Simulation summary

| formula | system | theory | remark | result |
|---|---|---|---|---|
| gallium zinc oxide (amorphous, 2 Ga per 1 Zn) | O atom (bonded to 2 Ga and 1 Zn; 3.64 Å from the defect) at an O vacancy holding one H (charge +1; as H on metal; the missing O was bonded to 2 Ga and 1 Zn; nearest metals Ga at 1.7 Å, Zn at 1.8 Å, Ga at 3.0 Å, Zn at 3.3 Å and Ga at 3.5 Å) | r2SCAN | such values missed their lab check; a learned potential made the glass | ¹⁷O quadrupole coupling C_Q (eQV_zz/h) 5.54 MHz; EFG asymmetry parameter η 0.66 |
| Mg,Mo co-doped antipolar orthorhombic Pbca HfO$_{2}$ with 6.25% Mg and 6.25% Mo on the cation sites | fully relaxed, single Hf$_{28}$Mg$_{2}$Mo$_{2}$O$_{64}$ SQS | r2SCAN | not checked against measurements | short lattice constant of the pseudocubic cell 4.986 Å; intermediate pseudo-cubic cell parameter 5.053 Å; largest pseudocubic lattice parameter 5.210 Å |